Calculated properties

NbRhSi (F-43m, no. 216)
functional: DFT (PBEsol)
remark: without LO-TO splitting
maximum zone-center phonon frequency (no LO-TO splitting): 295 cm-1

MgMo2S4 (Fd-3m)
functional: PET-MAD-S 1.6 (machine-learned potential)
remark: without LO-TO splitting
maximum zone-center phonon frequency (no LO-TO splitting): 442 cm-1

Ru3Sc2Ta (P4/mmm, no. 123)
functional: HSE06 hybrid DFT
remark: without LO-TO splitting
maximum zone-center phonon frequency (no LO-TO splitting): 324 cm-1

BCuOSe (Cc, no. 9), at p = 3 GPa
functional: DFT (PBEsol)
remark: without LO-TO splitting
maximum zone-center phonon frequency (no LO-TO splitting): 1136 cm-1

SnGe (C2/m), at 2 GPa
functional: DFT-LDA
remark: without LO-TO splitting
maximum zone-center phonon frequency (no LO-TO splitting): 278 cm-1

CrIrTa2 (P4/mmm, no. 123), -2.4% isotropic strain within the (001) plane
functional: DFT (PBEsol)
remark: without LO-TO splitting
maximum zone-center phonon frequency (no LO-TO splitting): 277 cm-1

Ni3Pt (R-3m, no. 166), shear strain of +1.5% between the [1-100] and [0001] directions
functional: PET-OMat-S (machine-learned potential)
remark: without LO-TO splitting
maximum zone-center phonon frequency (no LO-TO splitting): 281 cm-1

Hf4ScTi (Amm2, no. 38)
functional: DFT (PBEsol)
remark: without LO-TO splitting
maximum zone-center phonon frequency (no LO-TO splitting): 228 cm-1

AlN4ScY2 (P2/m, no. 10)
functional: MACE-MPA-0 (machine-learned potential)
remark: without LO-TO splitting
maximum zone-center phonon frequency (no LO-TO splitting): 630 cm-1

CdCl6Cs2Sr (Fm-3m, no. 225), +1.6% isotropic strain within the (110) plane
functional: DFT (PBEsol)
remark: without LO-TO splitting
maximum zone-center phonon frequency (no LO-TO splitting): 276 cm-1

Ge4PbSi3 (R3m, no. 160), -0.75% isotropic strain within the (0001) plane
functional: PET-MAD-S 1.6 (machine-learned potential)
remark: without LO-TO splitting
maximum zone-center phonon frequency (no LO-TO splitting): 399 cm-1

alpha-ThSi2-type Ge2La
functional: PET-MAD-S 1.6 (machine-learned potential)
remark: without LO-TO splitting
maximum zone-center phonon frequency (no LO-TO splitting): 201 cm-1